First-principles data

| Formula | Space group | System | Theory | Remark | Result |
|---|---|---|---|---|---|
| ZnCuPtTa | F4̄3m | Mn incorporated on the Pt sublattice, substitution level 1/8 | GGA-PBEsol | - | substitution energy 1.73 eV |
| stannite Cu2HgSiTe4 | I-42m | Ag substituting for Cu, 1 in 8 | r²SCAN | - | lattice constant a 6.185 Å; lattice constant c 11.89 Å; mean distance from the doped site to its 4 nearest neighbours 2.740 Å; change in volume per atom 1.507 % |
| IrTi₂Zr | Ama2 | - | HSE | doubtful: it includes the strain energy of another functional's geometry | energy of mixing from Ti3Ir and Zr3Ir in the Pm-3n structure 51.98 meV/atom |
| Pt4Zn3Ga | Fmmm | - | GGA-PBEsol | - | volume 14.1 Å³ per atom |
| PtFe₄ | I4/m | (110) face, 9.2 Å thick | r²SCAN+rVV10 | - | calculated band gap 0.00 eV |
| MnCuYGe₂ | I4̄m2 | neutral Ge-on-Cu antisite, 25 atoms per supercell | r²SCAN+rVV10 | - | density of states within about 0.4 eV of the Fermi level 0.348 states/eV per atom; spin polarisation near the Fermi level -26.20 %; net spin moment of the cell 17.51 μB; largest spin moment on one atom 3.579 μB |
| Pt₂GeSn | Pmmn | neutral Pt-site vacancy, pure-element reservoirs, 32-atom supercell | GGA-PBEsol | - | formation energy 1.23 eV |
| Au₆Mg | P4/mmm | - | LDA (VWN) | - | density of states within about 0.4 eV of the Fermi level 0.283 states/eV per atom |
| MgCd3STe3 | R3m | - | HISS | - | calculated smallest direct gap 1.673 eV; hole mass (harmonic mean over directions) 0.300 m_e |
| InPd₂Pu₂ | P4/mbm | (100) face, 11.1 Å thick | HSE | not the ground state | density of states within about 0.2 eV of the Fermi level 0.534 states/eV per atom; spin polarisation near the Fermi level 8.50 %; largest spin moment on one atom 4.958 μB |
| PdCo₂ | P6̄2m | (101̄0) face, 3.9 Å thick | HSE | doubtful: it includes the strain energy of another functional's geometry | surface energy 1.43 J/m² |
| Sn₃GeSi₂N₈ | R3m | neutral Si-on-N antisite (next to 1 Ge), pure-element reservoirs, 28-atom supercell | optB88-vdW | doubtful: it includes the strain energy of another functional's geometry | formation energy 7.22 eV |
| W2Mo9 | C2/m | - | r²SCAN | - | shortest distance between two atoms 2.732 Å |
| Ga₅P₄Sb | I4̄ | (100) face, 8.8 Å thick | HSE12s+SOC | - | calculated band gap 1.58 eV |
| Ba5Mg | C2/m | (100) surface, 13.6 Å film | HSE | - | calculated band gap 0.00 eV |
| Zr4TiZn | Cmmm | - | r²SCAN+SOC | - | formation energy -0.03 eV per atom |
| Ag3PSe4 | Pmn21 | Cr substituting for P, 1 in 4 | MACE-MPA-0 (machine-learned potential) | - | substitution energy -0.31 eV |
| Mo₈W₂Nb | C2/m | (001) face, 11.9 Å thick | SevenNet-0 (machine-learned potential) | - | surface energy 3.18 J/m² |
| CuPt₃Ca₂ | R3̄m | - | GGA-PBEsol | - | density of states within about 0.4 eV of the Fermi level 0.504 states/eV per atom |
| CeIrGe3 | I4mm | Si substituting for Ge (4-fold site), 1 in 15 | SevenNet-l3i5 (machine-learned potential) | - | substitution energy -0.35 eV |
| MnScGe | P4/nmm | (100) face, 9.5 Å thick | BEEF-vdW | doubtful: it includes the strain energy of another functional's geometry | surface energy 1.71 J/m² |
| Zr2Pt2Ga | C2/c | (010) surface, 8.4 Å film | HSE12 | - | calculated band gap 0.00 eV |
| Ta₃B₂ | P4/mbm | Cu incorporated on the Ta sublattice (12-fold site), 16.7% Cu doping | GGA-PBEsol | - | density of states within about 0.4 eV of the Fermi level 0.254 states/eV per atom |
| Pb₅Se₂Te₃ | I4/mmm | (100) face, 4.5 Å thick | HSE | - | calculated smallest direct gap 1.856 eV |